According to r²SCAN, the trigonal Mn2Co3Al (0001) surface in P-3m1 has a surface energy per unit area of 2.7 J/m^2. At the r²SCAN level, the monoclinic CaBiS2I (201) surface in C2/m (remark: perhaps lowered by a distortion) shows a surface energy per unit area of 0.3 J/m^2. At the r²SCAN level, the (100) surface of CaPbO3 in Pnma shows a surface energy per unit area of 1.1 J/m^2. According to r2SCAN+rVV10, the tetragonal Pb3GeTe4 (210) surface in P4/mmm (remark: perhaps lowered by a distortion) has a surface energy per unit area of 0.3 J/m^2. At the r²SCAN level, the cubic MgFe2O4 (100) surface in Fd-3m shows a surface energy per unit area of 1.1 J/m^2. At the r²SCAN level, the monoclinic La7LuTa8O8N16 (100) surface in Cm shows a surface energy per unit area of 1.5 J/m^2. According to r²SCAN, the cubic Zr6Pd7Ga16 (110) surface in Fm-3m has a surface energy per unit area of 1.2 J/m^2. According to r²SCAN, the (10-1) surface of Rh2PtSn4 in C2/m has a surface energy per unit area of 1.1 J/m^2. At the r²SCAN level, the C15 Laves phase CeIr2 (111) surface shows a surface energy per unit area of 1.9 J/m^2. According to r2SCAN+rVV10, the rhombohedral Y2ReAl3 (11-20) surface in R-3m has a surface energy per unit area of 1.8 J/m^2. At the r2SCAN+U level, the (110) surface of MnGeO3 in C2/c shows a surface energy per unit area of 0.8 J/m^2. At the r2SCAN+rVV10 level, the monoclinic Zn3Mo2O9 (101) surface in P21/m shows a surface energy per unit area of 0.6 J/m^2. According to r2SCAN+rVV10, the orthorhombic Li2CdGeS4 (010) surface in Pmn21 has a surface energy per unit area of 0.4 J/m^2. At the r²SCAN level, the monoclinic Cu7Sb (100) surface in P21/m shows a surface energy per unit area of 0.4 J/m^2. According to r²SCAN, the triclinic Pd4Ge (1-11) surface in P-1 has a surface energy per unit area of 1.3 J/m^2. According to r2SCAN+D4, the monoclinic HfZrS6 (001) surface in Pm has a surface energy per unit area of 0.1 J/m^2. According to r²SCAN, the cubic Ti6PtSb (321) surface in Pm-3 has a surface energy per unit area of 2.0 J/m^2. At the r²SCAN level, the hexagonal NaGaSiO4 (11-21) surface in P63 (remark: perhaps lowered by a distortion) shows a surface energy per unit area of 1.3 J/m^2. At the r²SCAN level, the tetragonal Fe4Co5 (112) surface in I4/mmm shows a surface energy per unit area of 2.9 J/m^2. At the r²SCAN level, the (201) surface of Ti3Ta2C4 in C2/m shows a surface energy per unit area of 2.7 J/m^2. At the r²SCAN level, the tetragonal Cu15Au4Ge (115) surface in P4/mmm shows a surface energy per unit area of 1.3 J/m^2. At the r2SCAN+rVV10 level, the tetragonal Ag2InAlSe4 (102) surface in I-4 shows a surface energy per unit area of 0.5 J/m^2. According to r²SCAN, the cubic Li2AgSn (210) surface in F-43m has a surface energy per unit area of 0.9 J/m^2. At the r2SCAN+rVV10 level, the (100) surface of AlTi7N8 in Fm-3m shows a surface energy per unit area of 1.8 J/m^2.